Computed values

| Crystal | System | Functional | Remark | Result |
|---|---|---|---|---|
| H interstitial in amorphous In-Sn-Zn-O (In:Sn:Zn = 4:1:1) | structure 3, 150 atoms per cell, E<sub>F</sub> = E<sub>C</sub>, μ = ½E(H<sub>2</sub>) | HSE06 | a learned potential made the glass; not checked against measurements | formation energy at the most stable site (charge +1) -1.77 eV; formation energy at the most stable site (charge -1, counting only the hydride at -1) 1.08 eV |
| H interstitial in amorphous In-Ga-Sn-Zn-O with atomic ratio In:Ga:Sn:Zn = 2:1:1:2 | structure 5, 145 atoms per cell, E<sub>F</sub> = E<sub>C</sub>, μ = ½E(H<sub>2</sub>) | DD-PBE0 | a learned potential made the glass; not checked against measurements | formation energy at the most stable site (charge +1) -1.05 eV; formation energy at the most stable site (charge -1, counting only the hydride at -1) 0.53 eV; formation energy at the most stable site (charge -1, as a hydroxyl beside two trapped electrons) -0.56 eV |
| interstitial H in loosely packed, low-density amorphous InGaZnO<sub>4</sub> (5.53 g/cm³) | structure 3, 168 atoms per cell, E<sub>F</sub> = E<sub>C</sub>, μ = ½E(H<sub>2</sub>) | HSE06 | a learned potential made the glass; not checked against measurements | formation energy at the most stable site (charge +1) -1.04 eV |
| interstitial H in amorphous In-Sn-Zn oxide (In:Sn:Zn = 1:1:1) | 150-atom sample no. 3, Fermi level at the conduction band minimum, against ½H2 | HISS | a learned potential made the glass; not checked against measurements; includes a lasting rearrangement of the glass | formation energy at the most stable site (charge -1, as a hydroxyl beside two trapped electrons) -0.97 eV |
| H interstitial in amorphous In-Ga-Zn-O (In:Ga:Zn = 1:1:2) | structure 2, 162 atoms per cell, E<sub>F</sub> = E<sub>C</sub>, μ = ½E(H<sub>2</sub>) | HISS | a learned potential made the glass; not checked against measurements | formation energy at the most stable site (charge +1) -0.57 eV |
| oxygen vacancy in amorphous In–Ga–O (In:Ga = 1:1) | structure 2, 180 atoms per cell, E<sub>F</sub> = E<sub>C</sub>, μ = ½E(O<sub>2</sub>) | HISS | a learned potential made the glass; not checked against measurements | formation energy at the most stable site (charge +2) 2.91 eV |
| H interstitial in amorphous In-Si-Zn-O (In:Si:Zn = 3:1:2) | structure 5, 145 atoms per cell, E<sub>F</sub> = E<sub>C</sub>, μ = ½E(H<sub>2</sub>) | DD-PBE0 | a learned potential made the glass; not checked against measurements | formation energy at the most stable site (charge +1) -0.75 eV; formation energy at the most stable site (charge -1, counting only the hydride at -1) -0.07 eV |
| missing oxygen atom in amorphous In-Ga-Zn oxide with In, Ga and Zn in the atomic ratio 2:1:2 | structure 1, 161 atoms per cell, E<sub>F</sub> = E<sub>C</sub>, μ = ½E(O<sub>2</sub>) | HSE06 (relaxed in HSE06) | a learned potential made the glass; not checked against measurements | formation energy at the most stable site (charge +2) 1.35 eV |
| H interstitial in amorphous In-Sn-Zn-O (In:Sn:Zn = 3:1:2) | structure 5, 145 atoms per cell, E<sub>F</sub> = E<sub>C</sub>, μ = ½E(H<sub>2</sub>) | r²SCAN | a learned potential made the glass; not checked against measurements | formation energy at the most stable site (charge +1) -1.64 eV; formation energy at the most stable site (charge -1, counting only the hydride at -1) 1.26 eV |
| H interstitial in amorphous In-W-Zn-O (In:W:Zn = 3:1:2) | structure 4, 155 atoms per cell, E<sub>F</sub> = E<sub>C</sub>, μ = ½E(H<sub>2</sub>) | r²SCAN | a learned potential made the glass; not checked against measurements; includes a lasting rearrangement of the glass | formation energy at the most stable site (charge -1, as a hydroxyl beside two trapped electrons) -0.18 eV |
| interstitial H in amorphous In-Al-Zn oxide (In:Al:Zn = 3:1:2) | 154-atom sample no. 6, Fermi level at the conduction band minimum, against ½H2 | DD-PBE0 | a learned potential made the glass; not checked against measurements | formation energy at the most stable site (charge +1) -0.58 eV; formation energy at the most stable site (charge -1, counting only the hydride at -1) 0.30 eV |
| oxygen vacancy in amorphous In–Zn–O (In:Zn = 1:2) | structure 7, 156 atoms per cell, E<sub>F</sub> = E<sub>C</sub>, μ = ½E(O<sub>2</sub>) | HSE06 (relaxed in HSE06) | a learned potential made the glass; not checked against measurements | formation energy at the most stable site (charge 0) 2.54 eV |